formula, symmetry, method, remark, E_form [eV/atom]
HfZrSiGeO8, I-4, DFT-PBE, -, -2.77
VCrO2Cl2, Pmm2, rev-vdW-DF2, -, -1.84
AgIn, C2/m, DFT-PBE, -, 0.02
ScTaN₂O, Cmmm, DFT-r2SCAN, -, -2.13
ordered In₀.₅Ga₀.₂₅Al₀.₂₅As, Pmm2, DFT (LDA), -, -0.28
Rb4B4Se5S7, P1, DFT-PBEsol, -, -0.68
InScAl₂O₆, P2₁/c, r²SCAN+rVV10, -, -2.93
Cd2SiO4, Pbam, DFT-PBEsol, -, -1.76
Ga3Al3As2Sb4, Cm, PBE+D3(BJ), doubtful: it includes the strain energy of another functional's geometry, -0.15
SnPt₂Se₆, C2/m, PET-MAD-S 1.6 (machine-learned potential), doubtful: it includes the strain energy of another functional's geometry, -0.42
HfPtSi₂, Pmn2₁, DFT-PBEsol, -, -0.70
WSnTe₄, Imma, DFT (LDA), doubtful: it includes the strain energy of another functional's geometry, 0.04